According to HSE06, oxygen-site fluorine (F(O)) in orthorhombic Y2TiO5 (Wyck. 4c, x/a = 0.49, y/b = 0.25, z/c = 0.11) (remark: further charges may be stable) has a (0/+) level relative to the valence band maximum of 4.44 eV and a (0/+) level's depth below the conduction band minimum of 0.74 eV.
At the r²SCAN with HSE06 band edges level, oxygen-site nitrogen (N(O)) in Y3ScO6 [Cmc21] (on the 4a site, fractional coordinates 0, 0.48, 0.83) shows a spectral width of the emission at room temperature (e⁻ capture, initial q = 0) of 0.66 eV.
According to HSE06, a (001)-oriented surface of SrCaNi(PO4)2 [P-1] (top layer Ni, then O, from the bulk band edges) has a VBM depth below vacuum of 6.77 eV.
According to r²SCAN+rVV10 with HSE06 band edges, indium-site magnesium (Mg(In)) in In2Se3 [Imm2] (remark: further charges may be stable) has a ZPL energy for electron capture by the 0 charge state of 0.61 eV, a lattice reorganization energy λ (e⁻ capture, initial q = 0) of 0.47 eV, a mean phonon energy of the q → q − 1 electron-capture transition with q = 0 of 17 meV, a lower-bound estimate of the Huang–Rhys parameter S for electron trapping in charge state 0 of 27.5 and a classical nonradiative multiphonon (NMP) barrier for electron capture in charge state 0 of 0.01 eV.
At the HSE06 level, Co on Mg's site in Mg5CdO6 [C2/m] (site 2a at 0 0 0) shows a (+/2+) level relative to the valence band maximum of 0.15 eV, a (+/2+) level's depth below the conduction band minimum of 4.40 eV, a (0/+) level relative to the valence band maximum of 1.12 eV, a (0/+) level's depth below the conduction band minimum of 3.43 eV, a (-/0) level relative to the valence band maximum of 4.44 eV and a (-/0) level's depth below the conduction band minimum of 0.11 eV.
According to HSE06, P on Si's site in HfSiO4 [I41/amd] (remark: some electrons of P_Si(-3) may be the host's own) has a metastable (3-/2-) level relative to the valence band maximum of 5.81 eV and a metastable (3-/2-) level's depth below the conduction band minimum of 1.43 eV.
At the r²SCAN with HSE06 band edges level, interstitial As in chalcopyrite BeSnAs2 [I-42d] shows a zero-phonon line energy E_ZPL for capture of a hole by the defect with charge -1 of 0.67 eV, a relaxation energy E_rel (hole capture, initial charge -1) of 0.23 eV, a peak photon energy emitted if hole capture by the -1 charge state is radiative of 0.45 eV and an emission FWHM at room temperature for hole capture in charge state -1 of 0.26 eV.
At the HSE06 level, a (10-14)-oriented surface of ordered Mg0.5Zn0.5Se [R3m] (top layer half a plane of MgZn, then 2 Se, from the bulk band edges) shows a VBM depth below vacuum of 6.32 eV.
According to r²SCAN, a (010)-oriented surface of Sr2YAlS5 [Cmc21] (top layer S, then S) has an occupied surface-state energy referenced to the valence band top of 1.02 eV and a direction-averaged surface stress (tensile positive) of -0.4 N/m.
At the r²SCAN level, the (110) surface of Cu2GaAlSe2S2 [C2] (ending in Cu over S, Cu, Se and Al, from the bulk band edges) shows a VBM depth below vacuum of 5.21 eV.
At the r²SCAN with HSE06 band edges level, S on P's site in arsenopyrite-type RhP2 [P21/c] (site 4e at 0.34 0.62 0.13, in the growth that favours it most) (remark: further charges may be stable) shows a charge-state +1 formation energy (E_F at the VB maximum) of 0.12 eV and a charge-state 0 formation energy (E_F at the VB maximum) of 0.91 eV.
At the r²SCAN level, the (001) surface of orthorhombic LaScO3 [Pnma] (ending in 2 O over O, from the bulk band edges) shows a VBM depth below vacuum of 5.86 eV.
At the r²SCAN level, a (010)-oriented surface of ZrRhZn [Cmcm] (top layer Rh, then Zr) shows a WF of 3.83 eV.
At the r²SCAN level, a (11-1)-oriented surface of Ag3F8 [P21/c] (top layer half a plane of F, then F, Ag, half a plane of F and F) shows a vertical relaxation of surface fluorine (negative towards the centre of the slab) of -0.07 Å.
At the r²SCAN level, a (111)-oriented surface of HfNiCuIn [F-43m] (top layer In, then Ni) shows a WF of 4.16 eV.
At the r²SCAN with HSE06 band edges level, fluorine-site sulfur (S(F)) in Li2GeF6 [P42/mnm] (Wyckoff position 8j (0.31, 0.31, 0.35)) (remark: further charges may be stable) shows an emission FWHM at room temperature for hole capture in charge state -1 of 0.77 eV.
At the r²SCAN+rVV10 level, the (102) surface of InSbSe3 [Pnma] (ending in Se over InSbSe) shows an occupied surface-state energy referenced to the valence band top of 0.11 eV, an empty surface state depth below E_C of 0.27 eV and a direction-averaged surface stress (tensile positive) of 0.3 N/m.
According to r²SCAN+rVV10 with HSE06 band edges, a sulfur antisite on the antimony site (S(Sb)) in YSbS3 [P21/m] has a (-/+) level relative to the valence band maximum of 0.38 eV and a (-/+) level's depth below the conduction band minimum of 1.00 eV.
At the r²SCAN level, a (110)-oriented surface of NH4BePO4 [Pna21] (top layer half a plane of O, then 2 H) shows an occupied surface-state energy referenced to the valence band top of 0.64 eV, an empty surface state depth below E_C of 0.27 eV and a direction-averaged surface stress (tensile positive) of 0.1 N/m.
According to r²SCAN, a neutral vacant tin site (Va(Sn)) in SnP3 [R-3m] (Sn-rich chemical potentials) has an unrelaxed defect formation energy of 1.16 eV.
At the r²SCAN level, a (111)-oriented surface of orthorhombic NaNH2 (top layer H, then H and N, from the bulk band edges) shows a VBM depth below vacuum of 4.40 eV.
According to r²SCAN+rVV10, Pu2TeCl2 [R-3m] has an atomic volume of 29.9 A^3/atom.
According to r²SCAN, a (100)-oriented surface of Co2VAl [Fm-3m] (top layer half a plane of Co, then VAl) has a surface energy γ of 3.30 J/m2.
At the r²SCAN level, the (N_O + O_N) defect complex in Zr2ON2 [P1] (charge: 0) shows an energy cost of swapping two nearby atoms of -0.13 eV.